Calculations on a (11-20)-oriented surface of NaSr3NbO6 in #167 with HSE06, as a correction to r2SCAN+rVV10 yield an ionisation energy by HSE06 of 4.52 eV and an electron affinity by HSE06 of -0.44 eV.

Calculations on a (10-14)-oriented surface of layered LiCrO2 in #166 with HSE06, as a correction to r2SCAN+rVV10 yield an ionisation energy by HSE06 of 5.64 eV and an electron affinity by HSE06 of 0.65 eV.

With HSE06, as a correction to r2SCAN+rVV10, we obtain for a (1 0 1)-oriented surface of SmGaTe2 in #11 (remark: about 0.4 eV less on a face of like energy; 4f levels left out) an ionisation energy by HSE06 of 4.76 eV and an electron affinity by HSE06 at the most stable face of 3.61 eV.

With HSE06, as a correction to r2SCAN+rVV10, we obtain for the (001) surface of SrY2O4 in Pnma an ionisation energy by HSE06 of 6.34 eV and an electron affinity by HSE06 at the most stable face of 1.04 eV.

With HSE06, as a correction to r2SCAN+rVV10, we obtain for a (0001)-oriented surface of GaGeTe in #164 an ionisation energy by HSE06 of 4.85 eV and an electron affinity by HSE06 at the most stable face of 3.62 eV.

With HSE06, as a correction to r2SCAN+rVV10, we obtain for a (1 0 -2)-oriented surface of In2O(PO4) in #2 an ionisation energy by HSE06 of 7.01 eV and an electron affinity by HSE06 at the most stable face of 3.56 eV.

Calculations on the (11-20) surface of LiGe3SbTe5 in R3m with HSE06, as a correction to r2SCAN+rVV10 (remark: a learned potential puts a cut that couldn't be used 0.14 J/m² lower) yield an ionisation energy by HSE06 of 4.96 eV and an electron affinity by HSE06 at the most stable face of 3.94 eV.

Calculations on a (0 1 0)-oriented surface of CdAsP in #33 with HSE06, as a correction to r2SCAN+rVV10 (remark: from the mean of two faces 0.6 eV apart; about 1.1 eV less on a face of like energy) yield an ionisation energy by HSE06 of 5.68 eV and an electron affinity by HSE06 of 3.68 eV.